Relaxed structures from a DFT study of Zn on Al's site in InAlP2 (P-4m2)

They can include metastable forms and reference structures, such as a clean host or a free molecule. Learned potentials proposed many of the starting structures, and made any amorphous part.

A periodic cell (Al11In12P24Zn, charge -1), relaxed in r2SCAN with forces of up to 0.19 eV/Å left:
48
Lattice="-4.0164 -8.0328 -5.6938 4.0164 -8.0328 5.6938 -8.0328 4.0164 5.6938" pbc="T T T"
Al -6.018 -6.024 -2.876
Al -2.005 -10.031 -2.825
Zn -2.01 -6.034 -2.844
P -2.012 -12.054 -1.557
P -6.018 -8.025 -1.55
P -2.003 -8.031 -1.568
P -6.019 -4.023 -1.558
P -2.008 -4.022 -1.573
In -0.014 -16.035 0.017
In -0.016 -12.074 0.018
In -4.015 -12.044 0.004
In -8.031 -8.028 -0.003
In -3.983 -8.036 -0.018
In -0.026 -8.046 -0.015
In -8.012 -3.992 0.015
In -3.987 -4.001 -0.021
In -0.034 -3.996 -0.015
P -4.019 -6.019 1.539
P -0.002 -6.021 1.532
P 0 -14.056 1.567
P -4.023 -10.035 1.56
P 0.003 -10.044 1.55
P -8.032 -6.024 1.552
P -8.03 -2.012 1.572
P -4.006 -2.005 1.555
P 0.012 -2 1.553
Al -2.003 -10.044 2.847
Al -6.022 -6.026 2.847
Al -2.007 -6.021 2.83
Al 1.997 -6.024 2.839
Al -6.027 -2.005 2.827
Al -1.995 -1.999 2.844
Al 1.998 -10.052 2.87
Al -6.028 -10.045 2.862
P -2.012 -8.025 4.134
P 2.004 -8.027 4.135
P -6.026 -4.012 4.142
P -2.008 -4.015 4.139
P -6.031 -0.001 4.147
P -6.025 -12.051 4.161
P -6.027 -8.032 4.154
In -4.008 -8.066 5.714
In -0.003 -8.032 5.691
In -4.02 -4.021 5.694
P -4.028 -6.029 7.245
P -0.019 -6.023 7.247
P -4.017 -2.008 7.246
Al -2.025 -6.022 8.548

A periodic cell (Al11In12P24Zn, charge +1), relaxed in r2SCAN with forces of up to 0.17 eV/Å left:
48
Lattice="-4.0164 -8.0328 -5.6938 4.0164 -8.0328 5.6938 -8.0328 4.0164 5.6938" pbc="T T T"
Al -6.04 -6.02 -2.873
P -2.024 -12.028 -1.571
P -6.022 -8.023 -1.562
P -2.014 -8.002 -1.561
P -6.017 -4.017 -1.573
P -2.022 -4.007 -1.553
In -8.028 -8.018 -0.013
In -4.007 -8.024 -0.028
In -8.014 -3.969 -0.016
In -4.014 -4.006 -0.017
P -4.021 -10.032 1.542
P -0.001 -10.046 1.548
P -4.017 -6.021 1.54
P 0 -6.007 1.535
P -4.009 -2 1.544
P -0.001 -1.969 1.547
P 0.003 -14.045 1.584
P -8.015 -5.999 1.552
P -8.028 -2.006 1.601
Al -2.018 -10.037 2.84
Al -10.031 -5.983 2.815
Al -2.012 -6.019 2.834
Zn -10.036 -1.964 2.805
Al -6.011 -1.993 2.84
Al -2.013 -1.997 2.841
Al -6.021 -10.037 2.85
Al -6.013 -6.016 2.851
P -2.006 -8.027 4.121
P 1.989 -8.014 4.127
P -6.019 -4.008 4.149
P -2.004 -4.009 4.123
P -6.025 -12.031 4.158
P -6.023 -8.03 4.156
P -6.024 0.012 4.153
In -8.05 -4.008 5.647
In -8.054 -12.004 5.662
In -4.003 -8.056 5.684
In -8.052 -8.048 5.659
In -0.016 -8.029 5.684
In -4.006 -4.016 5.677
In -0.011 -4.008 5.68
In -8.054 0.031 5.655
P -0.017 -6.015 7.231
P -4.006 -1.998 7.246
P -4.006 -6.028 7.255
Al -6.019 -6.025 8.525
Al -6.025 -1.995 8.503
Al -2.004 -6.014 8.556

A periodic cell (Al11In12P24Zn, charge +1, atomic moments summing to 1.1 μB), relaxed in r2SCAN with forces of up to 0.16 eV/Å left:
48
Lattice="-4.0164 -8.0328 -5.6938 4.0164 -8.0328 5.6938 -8.0328 4.0164 5.6938" pbc="T T T"
Al -6.011 -6.019 -2.853
P -2.025 -12.052 -1.556
P -6.022 -8.026 -1.555
P -2.029 -8.023 -1.578
P -6 -4.017 -1.562
P -2.012 -4.023 -1.578
In -0.007 -16.044 -0.006
In -0.011 -12.071 -0.011
In -8.032 -8.032 0.006
In -3.999 -8.035 0.007
In -0.031 -8.041 -0.019
In -8.007 -3.995 0.002
In -3.988 -4.001 0
In -0.023 -4.005 -0.013
P -4.018 -6.018 1.543
P -0.013 -6.024 1.543
P 0.017 -14.058 1.573
P -0.005 -10.055 1.555
P -4.027 -10.042 1.559
P -8.028 -6.018 1.552
P -8.029 -2.015 1.573
P -4.009 -2.002 1.557
P -0.001 -1.993 1.555
Al -10.038 -6.018 2.845
Al -6.022 -6.029 2.847
Al -2.02 -6.022 2.844
Al 1.994 -6.026 2.831
Zn -10.025 -2 2.832
Al -6.021 -2.007 2.842
Al -6.03 -10.046 2.859
Al -2.015 -10.04 2.851
Al -2.007 -2.002 2.855
P -2 -8.028 4.134
P 2.001 -8.027 4.14
P -6.041 -4.019 4.141
P -2.016 -4.014 4.139
P -6.033 -0.002 4.142
P -6.016 -12.049 4.158
P -6.022 -8.036 4.153
In -4.004 -8.062 5.699
In -0.007 -8.032 5.701
In -4.025 -4.022 5.698
In -0.011 -4.012 5.702
P -4.01 -6.036 7.249
P 0.001 -6.022 7.245
P -4.021 -2.011 7.251
Al -6.019 -6.027 8.545
Al -2.002 -6.02 8.554

A periodic cell (Al11In12P24Zn, atomic moments summing to 0.6 μB), relaxed in r2SCAN with forces of up to 0.18 eV/Å left:
48
Lattice="-4.0164 -8.0328 -5.6938 4.0164 -8.0328 5.6938 -8.0328 4.0164 5.6938" pbc="T T T"
Al -6.03 -6.025 -2.865
P -2.02 -12.05 -1.557
P -6.021 -8.027 -1.551
P -2.013 -8.026 -1.557
P -6.017 -4.023 -1.559
P -2.012 -4.024 -1.556
In -0.014 -16.036 -0.005
In -0.015 -12.078 -0.007
In -8.03 -8.026 -0.003
In -3.998 -8.034 -0.013
In -0.023 -8.042 -0.03
In -8.013 -3.986 0.004
In -3.998 -4.006 -0.013
In -0.024 -4.003 -0.025
P -4.016 -6.022 1.544
P -0.001 -6.024 1.542
P 0.003 -14.058 1.583
P 0.001 -10.054 1.557
P -4.023 -10.038 1.555
P -8.025 -6.015 1.557
P -8.03 -2.013 1.586
P -4.008 -2.007 1.554
P 0.006 -1.994 1.556
Al -2.014 -10.045 2.85
Al -10.033 -6.009 2.846
Al -2.012 -6.024 2.842
Zn -10.037 -2.004 2.826
Al -6.022 -2.002 2.834
Al -2.006 -2.002 2.849
Al 2.011 -10.054 2.855
Al -6.025 -10.043 2.858
Al -6.018 -6.024 2.851
P -2.009 -8.031 4.134
P 1.997 -8.029 4.138
P -6.024 -4.014 4.148
P -2.008 -4.015 4.138
P -6.023 -12.045 4.161
P -6.024 -8.034 4.158
P -6.025 0.001 4.152
In -4.007 -8.066 5.704
In -0.009 -8.033 5.696
In -4.017 -4.022 5.692
In -0.008 -4.015 5.697
P -0.017 -6.022 7.246
P -4.012 -2.006 7.249
P -4.018 -6.033 7.252
Al -6.028 -2.01 8.524
Al -2.015 -6.021 8.554

A periodic cell (Al23In24P48Zn, charge -1), relaxed in r2SCAN:
96
Lattice="0 8.0328 11.3876 8.0328 -12.0491 0 8.0328 12.0491 0" pbc="T T T"
In 8.026 -12.023 0.021
In 8.025 -8.06 0.019
In 4.017 -4.01 0.001
In 8.031 -4.023 0.004
In 12.053 -4.024 0.005
In 4.026 0.026 0.021
In 4.026 3.989 0.02
In 8.033 8.039 0.002
P 8.032 -2.007 1.549
P 12.049 -2.007 1.549
P 8.042 2.009 1.548
P 12.04 2.009 1.548
P 8.032 6.022 1.546
P 12.048 6.022 1.545
P 8.025 -10.042 1.558
P 8.035 -6.026 1.551
P 4.012 -2.009 1.552
P 4.025 2.006 1.558
P 4.011 6.022 1.552
P 8.037 10.04 1.552
Al 6.025 -6.03 2.846
Al 6.019 -2.004 2.848
Al 10.04 -2 2.849
Al 6.014 2.007 2.822
Al 10.039 2.006 2.844
Al 14.066 2.008 2.822
Al 6.019 6.019 2.845
Al 10.039 6.013 2.845
Al 6.028 10.045 2.847
Al 10.038 -6.029 2.871
Zn 2.007 1.999 2.852
Al 10.04 10.042 2.872
P 6.026 -4.018 4.141
P 10.041 -4.001 4.145
P 2.01 -0.017 4.135
P 6.021 0.002 4.141
P 10.042 0.004 4.149
P 14.064 0.002 4.141
P 2.009 4.027 4.129
P 6.02 4.013 4.14
P 10.042 4.009 4.145
P 14.063 4.012 4.141
P 6.025 8.031 4.141
P 10.042 8.012 4.143
In 8.034 -4.019 5.699
In 3.989 -0.009 5.678
In 8.023 -0.002 5.693
In 12.061 -0.002 5.693
In 0.032 4.029 5.674
In 3.985 4.029 5.674
In 8.024 4.015 5.688
In 12.058 4.016 5.688
In 4.016 8.031 5.699
In 8.034 8.034 5.695
In 12.049 8.034 5.695
In 8.063 12.04 5.677
P 8.036 -2.008 7.248
P 4.013 2.011 7.227
P 8.033 2.009 7.245
P 12.048 2.009 7.244
P 8.033 6.02 7.244
P 12.048 6.022 7.245
P 4.013 10.041 7.247
P 8.028 10.037 7.248
P 12.052 10.037 7.249
P 8.035 14.061 7.227
P 8.031 -6.024 7.253
P 4.016 6.025 7.252
Al 6.023 -2.011 8.543
Al 6.012 2.007 8.529
Al 10.04 2 8.547
Al 6.023 6.026 8.541
Al 10.039 6.022 8.542
Al 14.056 6.027 8.542
Al 6.024 10.039 8.543
Al 10.039 10.039 8.538
Al 6.033 14.057 8.529
Al 10.039 14.058 8.526
Al 10.04 -2.008 8.556
Al 2.007 6.034 8.551
P 6.028 0.004 9.826
P 10.042 0 9.848
P 2.009 4.013 9.834
P 6.026 4.013 9.831
P 10.042 4.014 9.837
P 14.058 4.014 9.831
P 6.026 8.029 9.832
P 10.043 8.031 9.837
P 14.059 8.029 9.834
P 6.022 12.054 9.826
P 10.042 12.051 9.832
P 2.01 8.035 9.852
In 8.029 8.036 11.385
In 12.055 8.037 11.386
In 8.028 12.046 11.38
In 12.055 12.046 11.38

A periodic cell (Al23In24P48Zn, atomic moments summing to 0.6 μB), relaxed in r2SCAN:
96
Lattice="0 8.0328 11.3876 8.0328 -12.0491 0 8.0328 12.0491 0" pbc="T T T"
In 8.029 -12.022 0.001
In 8.024 -8.06 -0.001
In 4.023 0.026 0.007
In 4.025 3.992 0.002
P 8.033 -10.042 1.549
P 8.032 -6.031 1.545
P 4.014 -2.006 1.55
P 8.033 -2.01 1.542
P 12.054 -2.009 1.543
P 4.016 6.019 1.55
P 8.032 6.023 1.541
P 12.054 6.02 1.539
P 8.032 10.042 1.543
P 4.018 2.011 1.551
P 8.037 2.01 1.55
P 12.049 2.007 1.551
Al 6.026 -6.033 2.845
Al 6.023 -2.001 2.843
Al 10.042 -2.002 2.836
Zn 2.009 2.012 2.815
Al 6.009 2.007 2.82
Al 10.042 2.007 2.836
Al 14.074 2.008 2.821
Al 6.024 6.016 2.844
Al 10.043 6.016 2.832
Al 6.029 10.048 2.845
Al 10.039 -6.036 2.853
Al 10.038 10.053 2.854
P 6.03 -4.017 4.135
P 10.044 -4.009 4.131
P 2.011 -0.002 4.129
P 6.029 0.005 4.142
P 10.043 0.002 4.14
P 14.057 0.006 4.142
P 2.011 4.02 4.128
P 6.026 4.009 4.14
P 10.043 4.012 4.137
P 14.059 4.01 4.142
P 6.027 8.031 4.135
P 10.043 8.021 4.128
In 8.038 -4.023 5.686
In 3.99 -0.002 5.668
In 8.03 -0.005 5.687
In 12.054 -0.004 5.686
In 0.031 4.025 5.668
In 3.989 4.027 5.668
In 8.03 4.015 5.681
In 12.053 4.013 5.681
In 4.016 8.027 5.685
In 8.039 8.04 5.682
In 12.048 8.036 5.681
In 8.062 12.045 5.667
P 8.033 -2.015 7.242
P 4.021 2.013 7.233
P 8.038 2.006 7.239
P 12.046 2.007 7.24
P 8.038 6.024 7.234
P 12.046 6.021 7.234
P 4.018 10.035 7.241
P 8.027 10.041 7.245
P 12.056 10.038 7.242
P 8.027 14.06 7.229
P 8.027 -6.025 7.25
P 4.026 6.025 7.252
Al 6.024 -2.01 8.539
Al 10.041 -2.01 8.538
Al 6.023 2.011 8.527
Al 10.041 2 8.54
Al 2.009 6.032 8.537
Al 6.033 6.025 8.537
Al 10.041 6.026 8.533
Al 14.05 6.023 8.536
Al 6.024 10.039 8.542
Al 10.041 10.041 8.53
Al 6.026 14.059 8.529
Al 10.039 14.058 8.519
P 6.027 0.004 9.822
P 10.042 -0.006 9.84
P 2.013 4.016 9.825
P 6.027 4.014 9.83
P 10.044 4.015 9.83
P 14.056 4.015 9.832
P 2.011 8.037 9.839
P 6.025 8.029 9.831
P 10.043 8.032 9.832
P 14.06 8.027 9.83
P 6.024 12.055 9.824
P 10.043 12.052 9.825
In 4.017 4.023 11.38
In 8.034 4.008 11.379
In 12.05 4.008 11.382
In 8.03 8.039 11.379
In 12.054 8.039 11.379
In 8.031 12.044 11.373
In 12.053 12.042 11.374
In 8.037 16.071 11.375

A periodic cell (Al11In12P24Zn, charge +1, net moment 2 μB), relaxed in HSE06:
48
Lattice="-4.0164 -8.0328 -5.6938 4.0164 -8.0328 5.6938 -8.0328 4.0164 5.6938" pbc="T T T"
Al -6.021 -6.019 -2.847
P -2.027 -12.054 -1.551
P -6.032 -8.03 -1.555
P -2.036 -8.048 -1.559
P -6.006 -4.016 -1.557
P -2.016 -4.005 -1.558
In -8.031 -8.033 0.019
In -4.013 -8.038 0.02
In -0.018 -8.038 -0.023
In -8.012 -3.998 0.007
In -4 -4.001 0.016
In -0.01 -4.005 -0.012
P -8.027 -6.019 1.547
P -4.018 -6.02 1.544
P -0.014 -6.024 1.546
P -8.01 -2.011 1.548
P 0.002 -14.058 1.563
P -0.006 -10.058 1.558
P -4.027 -10.048 1.555
P -4.011 -1.995 1.553
P -0.006 -1.988 1.553
Al -10.035 -6.027 2.838
Al -6.023 -6.03 2.845
Zn -10.015 -2 2.834
Al -6.02 -2.009 2.842
Al -6.03 -10.044 2.853
Al -2.02 -10.04 2.855
Al -2.023 -6.024 2.852
Al -2.013 -2.006 2.858
P -6.015 -8.037 4.149
P -2.001 -8.031 4.139
P 1.997 -8.024 4.141
P -6.032 -4.021 4.14
P -2.017 -4.015 4.144
P -6.025 0 4.138
P -6.011 -12.046 4.151
In -8.036 -8.048 5.663
In -4.004 -8.048 5.698
In -0.005 -8.028 5.701
In -4.021 -4.022 5.701
In -0.012 -4.015 5.704
P -4.009 -6.029 7.245
P -0.003 -6.021 7.242
P -4.022 -2.014 7.245
Al -6.012 -6.021 8.543
Al -6.033 -2.009 8.524
Al -2.003 -6.018 8.551
In -4.019 -3.999 11.364

A periodic cell (Al11In12P24Zn, net moment 1 μB), relaxed in HSE06:
48
Lattice="-4.0164 -8.0328 -5.6938 4.0164 -8.0328 5.6938 -8.0328 4.0164 5.6938" pbc="T T T"
Al -6.04 -6.025 -2.859
P -2.024 -12.052 -1.553
P -6.021 -4.024 -1.554
P -6.025 -8.028 -1.547
P -2.018 -8.048 -1.534
P -2.018 -4.005 -1.534
In -8.03 -8.028 0.001
In -4.012 -8.036 0
In -8.015 -3.992 0.008
In -4.01 -4.004 -0.001
P -8.025 -6.021 1.55
P -4.018 -6.021 1.542
P -0.002 -6.022 1.543
P -0.015 -14.057 1.571
P -0.002 -10.057 1.56
P -4.023 -10.043 1.553
P -8.013 -2.01 1.561
P -4.007 -2.002 1.553
P 0.002 -1.99 1.558
Al -10.029 -6.014 2.844
Al -6.019 -6.025 2.848
Al -2.016 -6.024 2.844
Zn -10.032 -2.002 2.826
Al -6.021 -2.004 2.832
Al -6.026 -10.044 2.855
Al -2.019 -10.047 2.856
Al -2.01 -2.002 2.855
P -2.006 -8.031 4.135
P 1.992 -8.025 4.14
P -6.015 -4.016 4.145
P -2.009 -4.016 4.141
P -6.019 0 4.15
P -6.019 -12.044 4.157
P -6.015 -8.035 4.153
In -8.04 -8.054 5.67
In -4.002 -8.055 5.704
In -0.01 -8.033 5.699
In -8.042 -4.025 5.661
In -4.015 -4.021 5.694
In -0.01 -4.016 5.7
In -8.045 0.015 5.667
P -4.016 -6.027 7.247
P -0.02 -6.023 7.24
P -4.012 -2.007 7.242
Al -6.015 -6.033 8.549
Al -6.024 -2.01 8.522
Al -2.015 -6.023 8.553
In -4.027 -3.993 11.369

A periodic cell (Al11In12P24Zn, charge -1), relaxed in HSE06:
48
Lattice="-4.0164 -8.0328 -5.6938 4.0164 -8.0328 5.6938 -8.0328 4.0164 5.6938" pbc="T T T"
Al -6.021 -6.025 -2.872
Al -2.006 -10.034 -2.824
Zn -2.009 -6.028 -2.844
P -2.013 -12.056 -1.556
P -6.024 -4.024 -1.555
P -6.025 -8.027 -1.546
P -2.007 -8.048 -1.549
P -2.008 -4.001 -1.55
In -0.015 -16.04 0.016
In -0.013 -12.071 0.015
In -4.014 -12.05 0.001
In -8.031 -8.025 0.002
In -3.992 -8.04 -0.012
In -0.02 -8.046 -0.012
In -8.016 -3.995 0.012
In -3.994 -4 -0.016
In -0.022 -3.997 -0.014
P -0.017 -14.056 1.548
P 0.002 -10.043 1.549
P -4.014 -6.02 1.538
P -0.004 -6.02 1.53
P -8.016 -2.01 1.546
P 0.01 -2.002 1.55
P -4.027 -10.043 1.554
P -8.031 -6.022 1.552
P -4.006 -1.999 1.551
Al -2.006 -10.049 2.845
Al -6.018 -6.028 2.848
Al -2.005 -6.022 2.837
Al 1.996 -6.025 2.84
Al -6.028 -2.007 2.823
Al -1.996 -1.997 2.845
Al -6.029 -10.042 2.861
Al 2.002 -10.049 2.869
P -2.009 -8.03 4.134
P 2.004 -8.026 4.137
P -6.024 -4.014 4.141
P -2.009 -4.012 4.142
P -6.023 -0.004 4.147
P -6.029 -12.049 4.159
P -6.025 -8.032 4.156
In -4.005 -8.056 5.71
In -0.001 -8.029 5.69
In -4.02 -4.022 5.694
P -4.023 -6.024 7.244
P -0.02 -6.023 7.245
P -4.018 -2.009 7.241
Al -2.021 -6.023 8.552

A periodic cell (Al11In12P24Zn, charge +1), relaxed in HSE06:
48
Lattice="-4.0164 -8.0328 -5.6938 4.0164 -8.0328 5.6938 -8.0328 4.0164 5.6938" pbc="T T T"
Al -6.048 -6.017 -2.867
P -2.025 -12.034 -1.564
P -6.026 -8.022 -1.562
P -6.021 -4.014 -1.569
P -2.021 -8.031 -1.533
P -2.021 -3.992 -1.529
In -8.027 -8.02 -0.013
In -4.026 -8.023 -0.012
In -8.015 -3.978 -0.016
In -4.023 -3.999 -0.008
P -4.018 -10.036 1.538
P -0.004 -10.047 1.548
P -8.018 -6.005 1.549
P -4.016 -6.014 1.535
P -0.003 -6.008 1.539
P -4.007 -1.994 1.54
P -0.005 -1.969 1.548
P -0.016 -14.044 1.57
P -8.013 -2.004 1.583
Al -6.02 -10.036 2.843
Al -2.021 -10.036 2.846
Al -10.031 -5.994 2.814
Al -6.012 -6.016 2.843
Al -2.017 -6.017 2.84
Zn -10.037 -1.971 2.804
Al -6.007 -1.993 2.837
Al -2.017 -1.997 2.847
P -6.021 -12.029 4.15
P -6.018 -8.03 4.148
P -2.002 -8.026 4.123
P 1.989 -8.012 4.132
P -6.013 -4.011 4.144
P -2.007 -4.009 4.128
P -6.018 0.013 4.148
In -8.042 -8.039 5.646
In -8.036 -4.004 5.646
In -4.001 -8.043 5.679
In -0.015 -8.027 5.688
In -4.009 -4.014 5.68
In -0.014 -4.008 5.683
In -8.04 0.027 5.656
P -0.016 -6.013 7.224
P -4.008 -1.997 7.241
P -4.008 -6.023 7.254
Al -6.016 -6.022 8.527
Al -6.023 -1.997 8.501
Al -2.001 -6.014 8.55
In -4.03 -3.98 11.346

A periodic cell (Al11In12P24Zn, charge +1, net moment 2 μB), relaxed in DD-RSH-CAM with forces of up to 0.11 eV/Å left:
48
Lattice="-4.0164 -8.0328 -5.6938 4.0164 -8.0328 5.6938 -8.0328 4.0164 5.6938" pbc="T T T"
Al -6.03 -6.02 -2.849
P -2.03 -12.059 -1.558
P -2.037 -8.065 -1.558
P -6.032 -8.028 -1.56
P -6.004 -4.017 -1.565
P -2.016 -3.988 -1.557
In -8.031 -8.034 0.018
In -4.015 -8.042 0.023
In -0.017 -8.042 -0.021
In -8.009 -4 0.004
In -4.001 -3.998 0.019
In -0.009 -4.002 -0.009
P -4.019 -6.02 1.55
P -7.992 -2.011 1.547
P -0.015 -14.057 1.562
P -0.005 -10.06 1.565
P -4.028 -10.05 1.564
P -8.027 -6.02 1.553
P -0.015 -6.024 1.551
P -4.005 -1.993 1.559
P -0.004 -1.987 1.561
Al -10.034 -6.035 2.839
Al -6.024 -6.03 2.846
Zn -10.015 -2.001 2.836
Al -6.011 -2.009 2.843
Al -6.031 -10.044 2.855
Al -2.019 -10.04 2.855
Al -2.024 -6.023 2.851
Al -2.01 -2.005 2.861
P -6.011 -12.047 4.146
P -6.015 -8.036 4.143
P -1.998 -8.029 4.13
P 1.996 -8.018 4.135
P -6.032 -4.021 4.135
P -2.016 -4.015 4.137
P -6.024 0 4.133
In -8.04 -8.047 5.661
In -4 -8.046 5.694
In -0.006 -8.028 5.701
In -4.02 -4.022 5.7
In -0.012 -4.015 5.704
P -4.011 -6.029 7.25
P -0.01 -6.022 7.245
P -4.021 -2.014 7.251
Al -6.012 -6.013 8.544
Al -6.033 -2.009 8.521
Al -2.006 -6.018 8.552
In -4.022 -4 11.362

A periodic cell (Al11In12P24Zn, net moment 1 μB), relaxed in DD-RSH-CAM with forces of up to 0.12 eV/Å left:
48
Lattice="-4.0164 -8.0328 -5.6938 4.0164 -8.0328 5.6938 -8.0328 4.0164 5.6938" pbc="T T T"
Al -6.049 -6.026 -2.861
P -2.026 -12.057 -1.56
P -6.025 -8.027 -1.553
P -6.019 -4.025 -1.563
P -2.018 -8.065 -1.531
P -2.018 -3.987 -1.532
In -8.029 -8.029 0.001
In -4.014 -8.039 0.003
In -8.012 -3.995 0.004
In -4.012 -4.001 0.001
P -4.019 -6.022 1.548
P -0.003 -6.022 1.548
P -0.031 -14.056 1.569
P -0.001 -10.058 1.568
P -4.024 -10.045 1.562
P -8.024 -6.021 1.555
P -7.997 -2.01 1.56
P -4.002 -2 1.559
P 0.004 -1.989 1.565
Al -10.028 -6.022 2.845
Al -6.019 -6.024 2.849
Al -2.016 -6.023 2.843
Zn -10.032 -2.002 2.829
Al -6.013 -2.003 2.834
Al -6.027 -10.044 2.858
Al -2.018 -10.047 2.857
Al -2.007 -2.002 2.857
P -6.015 -8.034 4.147
P -2.003 -8.03 4.126
P 1.991 -8.02 4.134
P -6.014 -4.016 4.14
P -2.008 -4.016 4.135
P -6.018 0 4.145
P -6.02 -12.045 4.152
In -8.043 -8.052 5.666
In -3.998 -8.052 5.7
In -0.011 -8.033 5.698
In 4.003 -8.012 5.673
In -8.039 -4.028 5.663
In -4.014 -4.021 5.693
In -0.011 -4.015 5.699
In -8.043 0.018 5.668
P -0.027 -6.023 7.244
P -4.011 -2.007 7.248
P -4.017 -6.026 7.252
Al -6.024 -2.009 8.519
Al -6.015 -6.025 8.55
Al -2.018 -6.023 8.555

A periodic cell (Al11In12P24Zn, charge -1), relaxed in DD-RSH-CAM:
48
Lattice="-4.0164 -8.0328 -5.6938 4.0164 -8.0328 5.6938 -8.0328 4.0164 5.6938" pbc="T T T"
Al -6.029 -6.026 -2.874
Al -2.005 -10.041 -2.823
Zn -2.009 -6.029 -2.843
P -2.014 -12.06 -1.562
P -6.025 -8.026 -1.552
P -6.023 -4.026 -1.563
P -2.007 -8.063 -1.545
P -2.008 -3.986 -1.547
In -0.017 -16.043 0.013
In -0.015 -12.068 0.012
In -4.015 -12.049 0.002
In -8.03 -8.026 0.002
In -3.995 -8.043 -0.008
In -0.017 -8.049 -0.01
In -8.013 -3.998 0.009
In -3.997 -3.998 -0.012
In -0.019 -3.994 -0.012
P -0.032 -14.056 1.545
P -4.015 -6.02 1.544
P -0.005 -6.02 1.534
P -8.001 -2.009 1.543
P -4.027 -10.045 1.562
P 0.003 -10.044 1.556
P -8.031 -6.023 1.558
P -4.001 -1.998 1.558
P 0.012 -2.001 1.557
Al -2.006 -10.049 2.845
Al -6.019 -6.027 2.848
Al -2.005 -6.021 2.837
Al 1.996 -6.025 2.837
Al -6.021 -2.007 2.824
Al -1.993 -1.997 2.847
Al -6.03 -10.042 2.863
Al 2.002 -10.042 2.87
P -2.007 -8.03 4.125
P 2.002 -8.021 4.132
P -6.022 -4.014 4.136
P -2.008 -4.012 4.136
P -6.022 -0.004 4.141
P -6.029 -12.049 4.153
P -6.025 -8.031 4.151
In -4.001 -8.053 5.706
In -0.001 -8.028 5.69
In -4.019 -4.022 5.694
P -4.025 -6.024 7.249
P -0.026 -6.023 7.249
P -4.018 -2.009 7.246
Al -2.024 -6.023 8.553

A periodic cell (Al11In12P24Zn, charge +1), relaxed in DD-RSH-CAM with forces of up to 0.13 eV/Å left:
48
Lattice="-4.0164 -8.0328 -5.6938 4.0164 -8.0328 5.6938 -8.0328 4.0164 5.6938" pbc="T T T"
Al -6.056 -6.019 -2.869
P -2.027 -12.039 -1.571
P -6.027 -8.021 -1.567
P -6.02 -4.017 -1.578
P -2.021 -8.048 -1.531
P -2.022 -3.972 -1.528
In -8.027 -8.02 -0.014
In -4.027 -8.026 -0.011
In -8.012 -3.979 -0.019
In -4.025 -3.997 -0.007
P -4.019 -10.038 1.548
P -4.017 -6.015 1.542
P -0.004 -6.008 1.543
P -4.001 -1.993 1.547
P -0.032 -14.044 1.568
P -0.002 -10.049 1.556
P -8.018 -6.006 1.555
P -7.997 -2.004 1.582
P -0.004 -1.968 1.556
Al -6.02 -10.036 2.846
Al -2.019 -10.037 2.846
Al -10.03 -6.001 2.815
Al -6.013 -6.015 2.845
Al -2.017 -6.016 2.838
Zn -10.037 -1.971 2.809
Al -5.999 -1.993 2.839
Al -2.014 -1.996 2.849
P -6.022 -12.03 4.145
P -6.018 -8.029 4.142
P -2.001 -8.025 4.114
P 1.987 -8.006 4.125
P -6.011 -4.01 4.139
P -2.007 -4.009 4.122
P -6.018 0.013 4.143
In -8.045 -8.038 5.643
In -8.034 -4.008 5.648
In -3.998 -8.042 5.675
In -0.015 -8.027 5.685
In -4.008 -4.014 5.679
In -0.014 -4.007 5.682
In -8.039 0.03 5.658
P -0.024 -6.014 7.228
P -4.006 -1.997 7.247
P -4.009 -6.023 7.259
Al -6.016 -6.013 8.528
Al -6.023 -1.997 8.499
Al -2.005 -6.014 8.553
In -4.034 -3.981 11.343
